{"formula": "Ti3Nb2Co2", "sg": "C2/m", "xc": "r²SCAN", "magnetization M [μ_B/atom]": 0.1}